{"formula": "A-La2O3", "case": "Sr–N complex (Sr_La–N_O)", "xc": "PBE0", "(−2/−1) thermodynamic transition level above the valence band edge [eV]": 2.92}